| formula | space group | functional | result |
|---|---|---|---|
| ScHfAu | P4mm | r²SCAN | per-atom electron population of the occupied Sc(3d) states 1.8; normalized first moment of the occupied Sc 3d projected density of states about EF -2.04 eV; per-atom electron population of the occupied Hf(5d) states 3.1; normalized first moment of the occupied Hf 5d projected density of states about EF -1.64 eV; per-atom electron population of the occupied Au(5d) states 9.6; normalized first moment of the occupied Au 5d projected density of states about EF -5.35 eV |
| La2Rh4SnSb3 | P-4m2 | r²SCAN | per-atom electron population of the occupied Sn(5s) states 1.3; normalized first moment of the occupied Sn 5s projected density of states about EF -7.92 eV; per-atom electron population of the occupied Sn(5p) states 2.6; normalized first moment of the occupied Sn 5p projected density of states about EF -3.31 eV; per-atom electron population of the occupied Sb(5s) states 1.5; normalized first moment of the occupied Sb 5s projected density of states about EF -10.24 eV |
| Sn2La5 | #15 | r²SCAN | per-atom electron population of the occupied La(5d) states 2.2; normalized first moment of the occupied La 5d projected density of states about EF -1.25 eV; per-atom electron population of the occupied La(4f) states 0.1; normalized first moment of the occupied La 4f projected density of states about EF -0.97 eV; per-atom electron population of the occupied Sn(5s) states 1.3; normalized first moment of the occupied Sn 5s projected density of states about EF -7.09 eV |
| CuGdOS | #129 | r²SCAN | per-atom electron population of the occupied O(2p) states 4.8; VBM-referenced center of mass of the occupied O 2p partial DOS -3.76 eV; per-atom electron population of the occupied S(3p) states 4.9; VBM-referenced center of mass of the occupied S 3p partial DOS -3.90 eV |
| PtMnCuS4 | #74 | r²SCAN | per-atom electron population of the occupied S(3p) states 4.7; normalized first moment of the occupied S 3p projected density of states about EF -4.24 eV |
| In | #64 | r²SCAN | per-atom electron population of the occupied In(5s) states 1.1; normalized first moment of the occupied In 5s projected density of states about EF -5.36 eV; per-atom electron population of the occupied In(5p) states 1.9; normalized first moment of the occupied In 5p projected density of states about EF -3.09 eV |
| ZnFe2(AsO4)2(OH)2 | P21/c | r2SCAN+U | per-atom electron population of the occupied As(4s) states 0.5; VBM-referenced center of mass of the occupied As 4s partial DOS -8.73 eV; per-atom electron population of the occupied As(4p) states 1.1; VBM-referenced center of mass of the occupied As 4p partial DOS -4.69 eV; per-atom electron population of the occupied O(2p) states 5.1; VBM-referenced center of mass of the occupied O 2p partial DOS -2.63 eV |
| ZnPdZrSc | #99 | r²SCAN | per-atom electron population of the occupied Sc(3d) states 1.9; normalized first moment of the occupied Sc 3d projected density of states about EF -2.02 eV; per-atom electron population of the occupied Zr(4d) states 3.3; normalized first moment of the occupied Zr 4d projected density of states about EF -2.01 eV; per-atom electron population of the occupied Pd(4d) states 9.2; normalized first moment of the occupied Pd 4d projected density of states about EF -3.80 eV |
| Fe2CeH6 | #191 | r²SCAN | per-atom electron population of the occupied H(1s) states 1.2; normalized first moment of the occupied H 1s projected density of states about EF -6.31 eV |
| Ti2Al2PbO8 | #147 | r²SCAN | per-atom electron population of the occupied Pb(6s) states 1.9; VBM-referenced center of mass of the occupied Pb 6s partial DOS -5.00 eV; per-atom electron population of the occupied Pb(6p) states 0.8; VBM-referenced center of mass of the occupied Pb 6p partial DOS -2.86 eV; per-atom electron population of the occupied Al(3p) states 0.7; VBM-referenced center of mass of the occupied Al 3p partial DOS -3.07 eV |
| Bi2ZnTi8 | #12 | r²SCAN | per-atom electron population of the occupied Bi(6p) states 3.8; normalized first moment of the occupied Bi 6p projected density of states about EF -3.50 eV |
| ZnAg14Si | #38 | r²SCAN | per-atom electron population of the occupied Ag(4d) states 9.9; normalized first moment of the occupied Ag 4d projected density of states about EF -4.85 eV; per-atom electron population of the occupied Zn(3d) states 10; normalized first moment of the occupied Zn 3d projected density of states about EF -7.71 eV; per-atom electron population of the occupied Si(3p) states 3.3; normalized first moment of the occupied Si 3p projected density of states about EF -3.49 eV |
| TlPO2F2 | #63 | r2SCAN+rVV10 | per-atom electron population of the occupied O(2p) states 4.9; VBM-referenced center of mass of the occupied O 2p partial DOS -2.27 eV; per-atom electron population of the occupied F(2p) states 5.5; VBM-referenced center of mass of the occupied F 2p partial DOS -5.59 eV |
| Ga3Ni2La3 | #189 | r²SCAN | per-atom electron population of the occupied Ga(4s) states 1.2; normalized first moment of the occupied Ga 4s projected density of states about EF -5.99 eV; per-atom electron population of the occupied Ga(4p) states 2.0; normalized first moment of the occupied Ga 4p projected density of states about EF -1.96 eV |
| Cr2GaRbO8 | #12 | r²SCAN | per-atom electron population of the occupied Cr(3d) states 3.9; VBM-referenced center of mass of the occupied Cr 3d partial DOS -3.63 eV; per-atom electron population of the occupied O(2p) states 4.7; VBM-referenced center of mass of the occupied O 2p partial DOS -2.13 eV |
| Rh7Sb | Fm-3m | r²SCAN | per-atom electron population of the occupied Rh(4d) states 8.2; normalized first moment of the occupied Rh 4d projected density of states about EF -2.88 eV; per-atom electron population of the occupied Sb(5s) states 1.5; normalized first moment of the occupied Sb 5s projected density of states about EF -10.68 eV; per-atom electron population of the occupied Sb(5p) states 3.0; normalized first moment of the occupied Sb 5p projected density of states about EF -5.45 eV |